* Ti4IrCu3 (P4mm): MACE-MPA-0 (machine-learned potential) enthalpy of formation -0.28 eV per atom